Simulation summary

CoI2 on Si-terminated CoSi2(111) was studied in RPBE//rev-vdW-DF2 (remark: the same calculation in rev-vdW-DF2 missed its lab check on binding energies), where its ΔG_ads (harmonic approximation, 200 °C, 10 Pa) equals -1.23 eV, its ΔG_ads (harmonic approximation, 300 °C, 10 Pa) equals -0.95 eV and its ΔG_ads (harmonic approximation, 400 °C, 10 Pa) equals -0.68 eV.
Within rev-vdW-DF2, MoF3 on (110)-oriented tetragonal MoSi2 with a mixed Mo/Si terminating layer (remark: this method missed its lab check on binding energies) is found to have a ΔG_ads (harmonic approximation, 200 °C, 10 Pa) of -2.62 eV, a ΔG_ads (harmonic approximation, 300 °C, 10 Pa) of -2.34 eV and a ΔG_ads (harmonic approximation, 400 °C, 10 Pa) of -2.07 eV.
MoOF3 adsorbed on Mo(111) was studied in RPBE//rev-vdW-DF2 (remark: the same calculation in rev-vdW-DF2 missed its lab check on binding energies; some starts fell apart, so it may be short-lived), where its ΔG_ads (harmonic approximation, 200 °C, 10 Pa) equals -2.56 eV, its ΔG_ads (harmonic approximation, 300 °C, 10 Pa) equals -2.25 eV and its ΔG_ads (harmonic approximation, 400 °C, 10 Pa) equals -1.94 eV.
adsorbed cyclo-CH2CH2CH2CH2CHCH on the (211) surface of iridium was studied in optB88-vdW//rev-vdW-DF2 (remark: the same calculation in rev-vdW-DF2 missed its lab check on binding energies), where its ΔG_ads (harmonic approximation, 200 °C, 10 Pa) equals -0.76 eV, its ΔG_ads (harmonic approximation, 300 °C, 10 Pa) equals -0.50 eV and its ΔG_ads (harmonic approximation, 400 °C, 10 Pa) equals -0.23 eV.
SiO_ads on rhodium (211) was studied in rev-vdW-DF2 (remark: this method missed its lab check on binding energies), where its ΔG_ads (harmonic approximation, 200 °C, 10 Pa) equals -2.69 eV, its ΔG_ads (harmonic approximation, 300 °C, 10 Pa) equals -2.44 eV and its ΔG_ads (harmonic approximation, 400 °C, 10 Pa) equals -2.19 eV.
AlI3 on the mixed aluminum/nickel-terminated NiAl (110) surface was studied in RPBE//rev-vdW-DF2 (remark: the same calculation in rev-vdW-DF2 missed its lab check on binding energies), where its ΔG_ads (harmonic approximation, 200 °C, 10 Pa) equals 0.49 eV, its ΔG_ads (harmonic approximation, 300 °C, 10 Pa) equals 0.75 eV and its ΔG_ads (harmonic approximation, 400 °C, 10 Pa) equals 1.01 eV.
SiFI3 adsorbed on Si-terminated NiSi2(111) was studied in rev-vdW-DF2 (remark: this method missed its lab check on binding energies), where its ΔG_ads (harmonic approximation, 200 °C, 10 Pa) equals 0.68 eV, its ΔG_ads (harmonic approximation, 300 °C, 10 Pa) equals 0.95 eV and its ΔG_ads (harmonic approximation, 400 °C, 10 Pa) equals 1.22 eV.
Al(N(CH3)2)(CH3)2 bound to the Al termination of γ-TiAl(110) was studied in optB88-vdW//rev-vdW-DF2 (remark: the same calculation in rev-vdW-DF2 missed its lab check on binding energies; some starts fell apart, so it may be short-lived), where its ΔG_ads (harmonic approximation, 200 °C, 10 Pa) equals -0.21 eV, its ΔG_ads (harmonic approximation, 300 °C, 10 Pa) equals 0.10 eV and its ΔG_ads (harmonic approximation, 400 °C, 10 Pa) equals 0.40 eV.
Within optB88-vdW//rev-vdW-DF2, SiCl3F on Si-terminated Mo3Si(110) (remark: the same calculation in rev-vdW-DF2 missed its lab check on binding energies) is found to have a ΔG_ads (harmonic approximation, 200 °C, 10 Pa) of 0.69 eV, a ΔG_ads (harmonic approximation, 300 °C, 10 Pa) of 0.93 eV and a ΔG_ads (harmonic approximation, 400 °C, 10 Pa) of 1.16 eV.
Within r²SCAN+rVV10//rev-vdW-DF2, cyclo[CH(SiH3)CHCHCHCH] adsorbed on Sc/Si-terminated ScSi(010) (axes c < a < b) (remark: the same calculation in rev-vdW-DF2 missed its lab check on binding energies; the program warned about an electronic state) is found to have a ΔG_ads (harmonic approximation, 200 °C, 10 Pa) of -0.96 eV, a ΔG_ads (harmonic approximation, 300 °C, 10 Pa) of -0.68 eV and a ΔG_ads (harmonic approximation, 400 °C, 10 Pa) of -0.39 eV.
CH3N(CH3)CH2CHNCH3 adsorbed on Ni/Si-terminated NiSi(111) was studied in optB88-vdW//rev-vdW-DF2 (remark: the same calculation in rev-vdW-DF2 missed its lab check on binding energies), where its ΔG_ads (harmonic approximation, 200 °C, 10 Pa) equals -1.19 eV, its ΔG_ads (harmonic approximation, 300 °C, 10 Pa) equals -0.87 eV and its ΔG_ads (harmonic approximation, 400 °C, 10 Pa) equals -0.54 eV.
Al(Me-amd)(C2H5)2 adsorbed on Al/Rh-terminated RhAl(110) (Me-amd: N,N'-dimethylacetamidinate) was studied in rev-vdW-DF2 (remark: this method missed its lab check on binding energies), where its ΔG_ads (harmonic approximation, 200 °C, 10 Pa) equals -0.11 eV, its ΔG_ads (harmonic approximation, 300 °C, 10 Pa) equals 0.24 eV and its ΔG_ads (harmonic approximation, 400 °C, 10 Pa) equals 0.59 eV.